Computed values

- InGaZnO4 (amorphous, low density, 4.75 g/cm³), In atom (bonded to 4 O; to 5 O without the defect; 3.28 Å from the defect) at an O vacancy holding one H (charge -1; as H on metal; the missing O was bonded to 1 In, 1 Ga and 1 Zn; nearest metals Zn at 1.6 Å, Ga at 2.0 Å, In at 2.5 Å, Ga at 3.2 Å and Zn at 3.7 Å): LAK on r2SCAN geometries (remark: such values missed their lab check, which had only other elements; a learned potential made the glass; metals trap two of the electrons, and in HSE06 such forms are almost never as stable as charge +1) ¹¹⁵In quadrupolar coupling constant C_Q -242 MHz
- gas-phase reaction Zr(SiH3)(OMe)3 → Zr(SiH3)(OMe)2 + OMe: CCSD(T)//PBE0-D3(BJ) (remark: not checked against measurements) bond dissociation enthalpy, ΔH_298 505.7 kJ mol⁻¹
- single gas-phase pair of neutral N and Na atoms, lowest electronic state found, relative to the separate atoms: scalar-relativistic ωB97M-V (remark: not checked against measurements) interaction energy at a separation of 0.3 Å 845.1 eV, interaction energy at a separation of 0.35 Å 591.8 eV, interaction energy at a separation of 0.4 Å 420.5 eV, interaction energy at a separation of 0.45 Å 303.3 eV, interaction energy at a separation of 0.5 Å 221.7 eV, interaction energy at a separation of 0.6 Å 123.6 eV
- BN adsorbed on Si-terminated tetragonal MoSi2(112): rev-vdW-DF2 (remark: this method missed its lab check) formation energy E_f with respect to gaseous BH3, NH3 and H2 -0.55 eV
- the gas-phase reaction MoCl(NMe2)4 → MoCl(NMe2)3 + NMe2: ωB97M-V//PBE0-D3(BJ) (remark: not checked against measurements) bond dissociation enthalpy, ΔH_298 168.7 kJ mol⁻¹, reaction Gibbs free energy at 298 K and 1 bar 113 kJ mol⁻¹, reaction Gibbs free energy at 500 K and 1 bar 75 kJ mol⁻¹, reaction Gibbs free energy at 700 K and 1 bar 39 kJ mol⁻¹
- cubic Nb (Im-3m, No. 229), coherent twin boundary on (112), after sliding sideways from the ideal structure, under 3% tensile strain along the plane's normal, counting the work against that constant stress: LDA on r2SCAN geometries (remark: not checked against measurements) fault energy per unit area 259 mJ/m²
- H-covered Si0.5Ge0.5(001)-2×1, strained to the lattice of Si (−2.0%), reaction H* + H* → H2(g) (recombinative desorption) at the two atoms of one dimer (Ge-H and Ge-H), 2.36 nm² cell: RPBE//r2SCAN+rVV10 (remark: not checked against measurements; one random arrangement of the alloy; other bonds change too; the surface rearranged as it relaxed) overall reaction energy, products separated 0.87 eV, reaction energy with products still adsorbed 0.91 eV, E_des (product) -0.03 eV
- amorphous HfO2 with 6.7 OH per nm², (cyclopentadienyl)tris(dimethylamido)hafnium adsorbed on a full inhibitor layer of (dimethylamino)trimethylsilane (bound by SiMe3(NMe2) + H* → SiC3H9* + C2H7N; 2.5 per nm²), less one molecule per cell,, 1.19 nm² cell: optB88-vdW//r2SCAN+rVV10 (remark: not checked against measurements; one patch of a glass that a learned potential made) molecular E_ads, negative for exothermic adsorption -1.40 eV
- gas-phase dissociative attachment (e + GaF2(NH2) → NH2 + GaF2⁻): B2GP-PLYP-D3(BJ)//ωB97X-D3(BJ) (remark: not checked against measurements) thermodynamic threshold energy at 0 K 0.88 eV
- In2O3(111) (bixbyite phase, hydroxylated, 3.4 μ-OH/nm²) + 3.4 adsorbed HCl/nm², removal of one surface atom as InCl3(g), 1.78 nm² cell: rev-vdW-DF2//r2SCAN+rVV10 (remark: not checked against measurements; a rebuilt layer, which a real surface needn't reach; an upper bound) ΔE_rem (minimum over sites found, any ligands supplied by the surface) 3.47 eV
- beta-N4Si3, interstitial rhodium atom (Rh_{i}), charge -1, atom: N with 3 Si at 1.71 to 1.76 Å, 2.9 Å from the defect: PBEsol ΔSCF on r2SCAN geometries (remark: such values missed their lab check) N 1s core-level shift relative to the same site in the perfect crystal -0.84 eV, N 1s BE shift referenced to the mean over N sites in the pristine host -0.75 eV
- the reaction Ru(tmm)(CO)3* → Ru(CO)3* + tmm* on Ru(0001) precovered with 10.1 H per nm², 1.59 nm² cell, tmm: trimethylenemethane: harmonic transition-state theory on optB88-vdW//rev-vdW-DF2 (remark: the same calculation in rev-vdW-DF2 missed its lab check on clean surfaces' barriers; an adsorbed state may be short-lived; the search may have missed a lower arrangement of the layer; DFT didn't follow the whole path; may be too fast, as any rise to the separated fragments isn't counted) log10(k_f/s⁻¹) at 200 °C 7.6, log10(k_f/s⁻¹) at 300 °C 8.5, log10(k_f/s⁻¹) at 400 °C 9.1
- bare W(110), Mo(CO)6 adsorbed on a full inhibitor layer of acetic acid (bound by AcOH → C2H3O2* + ½ H2; 7.4 per nm²), less one molecule per cell,, 1.48 nm² cell: rev-vdW-DF2//r2SCAN+rVV10 (remark: not checked against measurements) molecular E_ads, negative for exothermic adsorption -0.31 eV
- ALD surface step MoF6* + H* → MoF5* + HF* on Mo(321) with 10.8 nm⁻² of preadsorbed H, 1.11 nm² cell: harmonic transition-state theory on optB88-vdW//rev-vdW-DF2 (remark: the same calculation in rev-vdW-DF2 missed its lab check on clean surfaces' barriers; an adsorbed state may be short-lived; a ligand has nearly left the adsorbed molecule; the barrier may be too low, as DFT didn't follow the whole path; only an estimate, as no saddle converged; may be too fast, as any rise to the separated fragments isn't counted) log10 of the forward rate constant in site⁻¹ s⁻¹ at 200 °C and unit coverages -2.4, log10 of the forward rate constant in site⁻¹ s⁻¹ at 300 °C and unit coverages 0.5, log10 of the forward rate constant in site⁻¹ s⁻¹ at 400 °C and unit coverages 2.5
- Zn at the Σ17 (410)[001] symmetric tilt grain boundary in fcc Cu, substituting for Cu, 3.79 solute atoms per nm²: r2SCAN nearest-neighbour Zn–Cu spacing (minimum) 2.59 Å, Bader charge on the zinc solute 0.33 e, increase in normal expansion over the pure, solute-free grain boundary 0.06 Å
- cubic Si (Fd-3m, No. 227), interstitial Fe at the 90° Shockley partial, Burgers vector 1/6⟨112⟩, line along ⟨110⟩, glide plane (111), core structure: glide set, with the single-period reconstruction, one defect per 15.4 Å of line: HSE06 on r2SCAN geometries (remark: the same calculation in r2SCAN missed its lab check; for the charge and state that HSE06 prefers; the clean core has a lower form, which was corrected for) defect–dislocation binding energy for q = +1, positive for attraction 0.26 eV, defect–dislocation binding energy for q = 0, positive for attraction 0.22 eV
- Rh(111) (clean surface), surface Rh atom (bonded to 9 Rh, and to 2 C of the adsorbate; 0.1 Å above the adsorbate-free surface's top heavy atom; one of 2 alike) beside intact adsorbed pyridine, coverage 1.01 per nm²: r2SCAN ΔSCF on r2SCAN+rVV10 geometries (remark: its lab check passed, but had no case like this) Rh 3d5/2 binding energy (referenced to the Fermi level, calibrated to one measured line) 307.12 eV, binding energy offset of the rhodium 3d5/2 photoemission peak from the substrate's own peak -0.10 eV, Rh 3d5/2 core-level shift excluding final-state screening, relative to the same line of the substrate -0.36 eV, Rh 3d5/2 XPS shift due to final-state effects, measured from the substrate's own peak 0.26 eV
- gaseous SbF2Br, name: bromodifluoroantimony: PBE0-D3(BJ)//ωB97X-D3(BJ) (remark: not checked against measurements) IP_vert 10.91 eV, adiabatic IP 10.63 eV, vertical first electron affinity 0.36 eV, EA_adiab 1.57 eV, anion vertical detachment energy 3.30 eV
- perovskite-phase SrTiO3 with 2 yttrium substituted for strontium and 1 strontium vacancy for every 8 formula units, lowest arrangement found, stress-free, space group Pmm2, pseudocubic axes a ≤ b ≤ c, single domain at 0 K and fixed strain: r2SCAN+rVV10 with PBEsol's Born charges and ε∞ (remark: this method missed its lab check; the cell is polar, so this may be a frozen ferroelectric's response; omits the quantum motion that keeps real SrTiO3 non-polar) large-signal permittivity along b over ±1 MV/cm 76.7, induced dielectric polarization P_ind (E ∥ b, 1 MV/cm) 6.71 μC/cm2, energy storage density at 1 MV/cm along b 3.26 J/cm³
- aqueous cleavage of the Si-O bond of Si(OH)2-O in the ring Si(OH)2O(Si(OH)2O)2 (a cluster model of strained SiO2) by OH⁻, 3 further explicit waters, etchant at 1 mol/L, an alternative to the lowest path found, associative path: ωB97M-V/C-PCM//B3LYP-D4 (remark: this method missed its lab check) maximum Gibbs energy rise from the reactants or any minimum to a later transition state at 25 °C 67.1 kJ mol⁻¹
- AlN (wurtzite), Zn content 4.17% and Hf content 4.17% of cation sites, stress-free, one quasi-random Al44Zn2Hf2N48 cell, uniform polarization reversal through the layered hexagonal structure: r2SCAN+rVV10 volume per cation site at the transition state 20.07 Å³, transition-state c/a ratio 1.298, calculated E_gap (at the transition state) 3.50 eV
- the first transition state in the aqueous cleavage of the Ge-O bond of Ge(OH)2F-OGe(OH)3 (a cluster model of GeO2) by HCl, 3 further explicit waters, etchant at 1 mol/L, its parts already together, associative path; at this point: Ge-Cl forms: B3LYP-D4/C-PCM Ge-O bond distance (bond to the leaving group) 1.751 Å, abs(ν_imag) 85 cm^-1, Ge···Cl distance for the bond being formed 3.360 Å, angle between the forming bond and the leaving-group bond 82 deg
- single gas-phase pair of neutral P and Ga atoms, lowest electronic state found, head-on collision, by centre-of-mass energy: scalar-relativistic MP2 (remark: not checked against measurements) classical turning point at 1 eV 1.680 Å, classical turning point at 3 eV 1.585 Å, classical turning point at 10 eV 1.406 Å, classical turning point at 30 eV 1.180 Å, classical turning point at 100 eV 0.907 Å, classical turning point at 300 eV 0.694 Å
- an isolated pair of neutral Cd and Te atoms, lowest electronic state found, relative to the separate atoms: scalar-relativistic CCSD(T) (remark: not checked against measurements) interaction energy at a separation of 2.6 Å -0.531 eV
- dissociative ionization of gaseous RuOCl2 into RuCl2 + O⁺ + 2 e⁻ by electron impact: CCSD(T)//ωB97X-D3(BJ) (remark: not checked against measurements; a large triples correction; a ground state's spin is unsure; spin-contaminated) thermodynamic threshold energy at 0 K 17.87 eV
- the first transition state in the aqueous cleavage of the Si-N bond of SiH3-NHSiH3 (a cluster model of hydrogen-rich nitride or polysilazane) by HF, 3 further explicit waters, etchant at 1 mol/L, associative path; at this point: Si-F forms: B3LYP-D4/C-PCM Si-N bond distance (bond to the leaving group) 1.841 Å, abs(ν_imag) 95 cm^-1, Si···F distance for the bond being formed 2.449 Å, angle between the forming bond and the leaving-group bond 74 deg
- amorphous SiO2 with 4.1 × 10¹⁴ F atoms/cm², etch step (*O)2SiF2 + H(g) → (*O)SiHF2 + *O• (H• breaking the Si-O back bond, from the Si side), at a site with one Si that starts bonded to F at 1.56, F at 1.58, O at 1.60 and O at 1.61 Å, whose 1.60 Å bond breaks, 1.45 nm² cell: r2SCAN+rVV10 (remark: one patch of a glass that a learned potential made; one site of one small amorphous model; the surface is metastable, as it has a lower form) dipole change Δμ per cell along the outward surface normal (TS minus starting surface) -0.01 e Å, outward supercell dipole with surface-bound products minus that of the starting surface 0.17 e Å
- bare RuAl(110) surface, F atom (bonded to Al and 2 Ru of the surface) of reacted SF4 (split into FS (on Ru), F (on Al) and 2 × F (on Al and Ru)), coverage 1.00 per nm²: r2SCAN+rVV10 (remark: other products may be lower) d(F–Al_surf) 1.77 Å, shortest F–Ru_surf bond distance 2.29 Å, F-Ru bond length to surface (max) 2.39 Å, height above the topmost non-hydrogen atom of the adsorbate-free surface 1.4 Å
- GaAs(110), with one OH on each top Ga and one H on each top As, etch step *Ga + *AsH + HF(g) + HF(g) → *Ga-F + *AsH-H + HF(g) (HF splitting its H-F bond over Ga and AsH, with a second HF as the proton's relay), 1.35 nm² cell: ωB97M-V//r2SCAN+rVV10 (remark: not checked against measurements; the surface is metastable, as it has a lower form) activation energy from the adsorbed state 2.55 eV, ΔE_TS (relative to the separated reactants) 0.89 eV, energy barrier of the back reaction from an intermediate 1.06 eV
- near-interface N dangling bond with mixed back bonds (two Si, one Ga) for Si3N4 on polar-oriented Al0.25Ga0.75N, 1.5 Å into the amorphous Si3N4 from interface 1, the metal face, (0001), of Al0.25Ga0.75N against Si3N4, total charge 0, reaction: N• + H2 → N-H + H: HSE06 + transition-state theory with a kT/h prefactor (remark: one path at one site in one model; the bonds that change differ from those named; the released atom ends up bonded, not free; more than one step, with one saddle converged; not checked against measurements) log10 k_r (s⁻¹, ZPE-corrected, T = 125 °C) -17.0, log10 k_r (s⁻¹, ZPE-corrected, T = 400 °C) -4.5
- HCOOH/α-MoO3(010) (clean surface), coverage 0.77 per nm², intact: rev-vdW-DF2//r2SCAN+rVV10 electronic adsorption energy ΔE_ads, exothermic negative -0.35 eV
- precursor complex for the gas-phase NbF5 + SiCl2 → Nb(SiCl2F)F4 insertion, singlet: PW6B95-D3(BJ)//ωB97X-D3(BJ) (remark: not checked against measurements) enthalpy change from the free reactants at 298 K -62.5 kJ mol⁻¹